amorphous SiO2 surface at a coverage of 4.1 Si-CH3 groups per nm², C atom (in C2H6Ga; bonded to 3 H and Ga; one of 2 alike) of reacted GaMe3 (split into C2H6Ga (on O) and CH3 (on Si)), coverage 0.69 per nm²; r2SCAN ΔSCF on r2SCAN+rVV10 geometries (remark: not checked against measurements; one small patch, and a learned potential made the glass; other products may be lower); ΔBE(C 1s) vs. C bonded to 3 H and Ga in GaMe3(g): -0.17 eV; initial-state part of the C 1s shift (relative to C bonded to 3 H and Ga in gaseous GaMe3): 0.56 eV; final-state (screening) part of the C 1s shift (relative to C bonded to 3 H and Ga in gaseous GaMe3): -0.73 eV